Calculated properties

[r2SCAN+rVV10//rev-vdW-DF2] reaction Ru(cymene)(chd)(g) + 16 NH3(g) → Ru(s) + 16 HCN(g) + 27 H2(g), chd: 1,3-cyclohexadiene, cymene: p-cymene (remark: this method missed its lab check, putting depositions too far uphill): reaction energy (electronic) = 39.50 eV, free energy change of the reaction at 200 °C, 1 bar of each gas = 16.42 eV, free energy change of the reaction at 300 °C, 1 bar of each gas = 12.92 eV, free energy change of the reaction at 400 °C, 1 bar of each gas = 9.35 eV
[RPBE on r2SCAN+rVV10 geometries] shorted metal-ferroelectric-metal structure of Pca2_1 Hf0.5Zr0.5O2(001) with C-terminated TaC(111) as top and bottom electrodes, 8 cation planes thick, ordered alloy, rock-salt TaC strained to fit the film, single domain, polarization counted from cubic fluorite (remark: the same calculation in HSE06 missed its lab check; an electrode reconstructed; an interface reacted): φBn at the interface where P points from the electrode into the film = 1.97 eV, electron Schottky barrier height with polarization pointing toward the interface = 2.16 eV, p-type SBH (polarization away from the interface) = 2.24 eV, hole Schottky barrier height with polarization pointing toward the interface = 2.05 eV
[transition-state theory on r2SCAN+rVV10] lone Cu adatom on the Au-alloyed Mo(110) surface, with Au in 25% of top-layer sites (remark: not checked against measurements; the added element's arrangement is assumed; the prefactor is assumed, and may be tenfold off): exchange frequency per pathway with a surface atom at 25 °C = 8600 s⁻¹, exchange frequency per pathway with a surface atom at 100 °C = 420000 s⁻¹, exchange frequency per pathway with a surface atom at 250 °C = 3.5e+07 s⁻¹, exchange frequency per pathway with a surface atom at 400 °C = 4.1e+08 s⁻¹
[HSE06] ferroelectric Pca21-phase Hf0.75Zr0.25O2 with uncompensated V_O (6.25% of O sites), no applied stress, one SQS realization with cell contents Hf24Zr8O60 (remark: not checked against measurements): mean static k value at fixed strain = 22.4, ε∞ (mean) = 5.33, κ along the long axis a (static, fixed strain) = 19.6, κ along b (static, fixed strain) = 24.3, clamped static relative permittivity along the polar axis c = 23.4
[r2SCAN] amorphous InGaO_x (In/Ga = 3/1), O atom (bonded to 1 In and 2 Ga; 2.42 Å from the defect) at an O vacancy holding two H (charge 0; as two H on metals; the missing O was bonded to 1 In and 2 Ga; nearest metals Ga at 1.8 Å, In at 2.2 Å, Ga at 2.5 Å, Ga at 2.9 Å and Ga at 3.5 Å) (remark: not checked against measurements; a learned potential made the glass; with the core hole its sign may differ): O 1s BE shift (initial state only) vs. mean O BE of the defect-free film = 0.18 eV, initial-state contribution to the O 1s binding energy shift, referenced to the same atom with no defect present = 0.06 eV
[r2SCAN ΔSCF on HSE06 geometries] pseudomorphic Al0.25Ga0.75N on GaN(0001), Al atom (bonded to 1 H at 1.76 Å and 4 N at 1.93 to 2.00 Å; bonded to the added H; 0.9 Å into the Al0.25Ga0.75N from the interface at the N face (000-1) of GaN) at interstitial H (charge -1; 0.3 Å into the Al0.25Ga0.75N from the interface at the N face (000-1) of GaN) in a stack (remark: atoms' shifts narrowly missed their lab check; one small model of the interface; the alloy is an ordered stand-in; the frozen core made Al's shifts 12% off in test molecules): Al 2p binding energy shift referenced to the average in the interior of defect-free Al0.25Ga0.75N = -0.63 eV
[B2GP-PLYP-D3(BJ)//ωB97X-D3(BJ)] dissociative attachment process e + RhH(CO)4 → H + Rh(CO)4⁻ in the gas phase (remark: not checked against measurements): thermochemical threshold at 0 K = -0.33 eV
[rev-vdW-DF2//r2SCAN+rVV10] otherwise H-covered Si(110), reaction SiH3Cl(g) → SiH2Cl* + H* (dissociative adsorption) at two bonded surface atoms (bare Si and bare Si), 1.25 nm² cell (remark: not checked against measurements): adsorption energy prior to reaction, negative for binding = -0.41 eV, E(product) − E(separated reactants) = -2.19 eV
[binary-encounter-Bethe (BEB) theory on Hartree-Fock orbitals with an ωB97M-V threshold] gaseous SiMe3(acac), name: (acetylacetonato)trimethylsilane (remark: not checked against measurements): Maxwellian electron-impact ionization rate coefficient at Te = 2 eV = 4.3e-16 m³/s, Maxwellian electron-impact ionization rate coefficient at Te = 3 eV = 3.6e-15 m³/s, Maxwellian electron-impact ionization rate coefficient at Te = 5 eV = 2.6e-14 m³/s, Maxwellian electron-impact ionization rate coefficient at Te = 10 eV = 1.5e-13 m³/s
[rev-vdW-DF2] gaseous C6H20N4Si (SMILES CN(C)N[Si](C)(C)NN(C)C), from the crystal with space group P-1, 2 formula units per primitive cell: permanent electric dipole moment (μ) = 0.70 D, lowest harmonic vibrational wavenumber = 8 cm⁻¹, mean Si-N bond length = 1.735 Å, mean Si-C bond length = 1.874 Å
[PBE0-D3(BJ) on r2SCAN+rVV10 geometries] densified amorphous SiO2, one NH3 molecule, at one cell's bottleneck, in a ring of 11 Si and 11 O atoms, centred 2.13 Å from the nearest atom of the undisturbed glass, closest contact H to O 1.93 Å (remark: not checked against measurements; the glass is a bond-switching model; a lower path may be missing): Ea for permeation (highest transition state on the easiest route through the glass vs. the free gas) = 0.71 eV, overall diffusion barrier along the optimal minimum-energy path (MEP) through the glass, referenced to the lowest-energy site = 1.32 eV
[rev-vdW-DF2//r2SCAN+rVV10] hexafluoroacetylacetone (enol) adsorbed on fluorinated β-Ga2O3(010), with 2.9 terminal F and 8.7 bridging F per nm², 0.73 intact molecules per nm² (remark: not checked against measurements; the surface is metastable, as it has a lower form): adsorption energy (negative if bound) = -1.14 eV
[r2SCAN+rVV10] a-SiN:H ([H] = 20 at.%, cell composition Si44N62H26), one Xe atom, saddle-point configuration at one model cell's migration bottleneck, inside a ring containing 6 Si, 5 N and 1 H, centre 0.79 Å from the nearest atom of the guest-free glass, minimum guest–host distance 2.36 Å (Xe–H) (remark: the glass is a bond-switching model; bonds of the glass change): net atomic charge on Xe (Bader) = 0.02 e, largest shift in position of a host atom = 1.67 Å, glass strain energy = 3.57 eV
[r2SCAN+rVV10] SiH2Cl2 on clean MgO(100), 0.71 intact molecules per nm² (remark: not checked against measurements; a bond of the surface opens): adsorption energy (negative if bound) = -1.45 eV
[PBEsol with spin–orbit coupling + Landauer transport] the Σ17 (334)[1-10] symmetric tilt grain boundary in fcc Au (remark: the same calculation in r2SCAN missed its lab check; a lower structure may exist; may depend on the cell's size; the boundary changed form in its last relaxation): specific resistance (resistance × area) = 0.223 fΩ m², average reflection probability R = 15.8 %, area-normalised Landauer conductance, G/A = 0.7097 ×10¹⁵ S/m²
[LAK on r2SCAN geometries] a-InGaZnO4, O atom (bonded to 1 In and 2 Zn; 2.91 Å from the defect) at an O vacancy (charge 0; the missing O was bonded to 1 In, 1 Ga and 1 Zn; nearest metals In at 1.6 Å, Ga at 1.7 Å, Zn at 2.2 Å, Zn at 3.0 Å and Ga at 3.6 Å) (remark: such values missed their lab check; a learned potential made the glass): ¹⁷O quadrupolar coupling constant C_Q = 5.15 MHz
[RPBE] atomic H adsorbed on bare Pt(111), coverage 0.94 per nm² (remark: the same calculation in r2SCAN+rVV10 missed its lab check): adsorption energy (negative if bound) = -2.64 eV, E_ads (vs. ½ H2) = -0.35 eV
[r2SCAN+rVV10] freestanding (101)-oriented HfO2 thin film 8 cation layers thick, cut from the ferroelectric orthorhombic Pca2_1 phase, polarization along c, per 36 Å² cell: 3 H2O on each side, 1 H⁺ removed from the positive side and added to the negative side (remark: not checked against measurements): cation Bader charge averaged over cation layer 1 (layer 1 at the positive polar face) = 2.66 e, cation Bader charge averaged over cation layer 2 (layer 1 at the positive polar face) = 2.67 e, cation Bader charge averaged over cation layer 3 (layer 1 at the positive polar face) = 2.66 e, cation Bader charge averaged over cation layer 4 (layer 1 at the positive polar face) = 2.66 e, cation Bader charge averaged over cation layer 5 (layer 1 at the positive polar face) = 2.66 e, cation Bader charge averaged over cation layer 6 (layer 1 at the positive polar face) = 2.66 e
[ωB97M-V//ωB97X-D3(BJ)] the gas-phase dissociation SnF2(OH)2⁺ → SnF(OH)2⁺ + F (remark: not checked against measurements): dissociation energy D_0 = 1.77 eV
[rev-vdW-DF2] CH3NC(CH2)NCH3* on Si-terminated IrSi(011) (setting with b < a < c): shortest adsorbate-to-substrate C–Ir bond distance = 2.20 Å, shortest adsorbate-to-substrate N–Si bond distance = 1.86 Å, internal C-C bond length of the adsorbate = 1.46 Å, longest carbon-nitrogen bond length in the adsorbate = 1.47 Å
[ωB97M-V//PBE0-D3(BJ)] gaseous CoCl2(NMe3): ground-state multiplicity = 4
[PBE0-D3(BJ)//ωB97X-D3(BJ)] capture of a free electron by vapor-phase Ru(CO)4(PH3) with dissociation to Ru(CO)3(PH3)⁻ + CO (remark: not checked against measurements): thermochemical threshold at 0 K = 0.02 eV
[HSE06 on r2SCAN+rVV10 geometries] polar orthorhombic (Pca21) Hf0.5Zr0.5O2 with Ge on 6.25% of the cation sites, (111) film at 0% biaxial strain, one quasi-random Hf15Zr15Ge2O64 cell, uniform polarization reversal with oxygen crossing the cation planes, through Pbcm (remark: not checked against measurements): switching barrier Eb = 200.2 meV per formula unit
[ωB97M-V//ωB97X-D3(BJ)] gaseous MoO(NEtMe), name: (ethylmethylamido)oxomolybdenum (remark: not checked against measurements): AEA = 0.84 eV